DFT results

compound  space group  method  near-Fermi-level density of states (DOS, window half-width ≈ 0.2 eV) [states/eV per atom]
TiRu3Al2  P4/mmm  GAM  0.701
Pd3Au2In2Sn  R3m  optB88-vdW  0.357